Calculated properties

According to DFT-PBEsol, Al5PBi2Sb2 (space group R3m) (+0.8% biaxial strain in the (0001) plane) (remark: without LO-TO splitting) has a highest Γ-point phonon frequency of 406 cm^-1.
At the DFT-PBEsol level, Hf1 In3 N4 (space group Pm-3m, cubic) shows a bulk modulus B of 184 GPa.
According to MACE-MPA-0 (machine-learned potential), S3 Se3 Sn5 Zn1 (space group R3, rhombohedral) has a lowest zone-centre optic mode frequency (negative when imaginary) of -45.45 cm^-1.
At the SOGGA11 level, Al1 Mo1 Nb1 Ni1 (space group F-43m, cubic) shows an E_form of -0.17 eV atom⁻¹.
At the rVV10 level, Cl2 Nb1 Se2 (space group C2/m, monoclinic) shows a calculated direct gap Eg,dir of 0.490 eV.
At the DFT (r2SCAN) level, Co1 Ge1 Ir1 Mn1 (space group F-43m, cubic) (under 9 GPa) shows a lowest zone-centre optic mode frequency (negative when imaginary) of 196.8 cm^-1.
When Cs2TiBr6 (Fm-3m) is measured, the formation enthalpy is -1553 kJ/mol, or -1.788 eV/atom. According to PET-OMat-S+D3(BJ) (machine-learned potential), Cs2TiBr6 (space group Fm-3m) has an E_form of -1.81 eV atom⁻¹.
According to rev-vdW-DF2, ordered PbS0.25Se0.5Te0.25 (space group R3m, rhombohedral) has a V/N of 39.4 Å3/atom.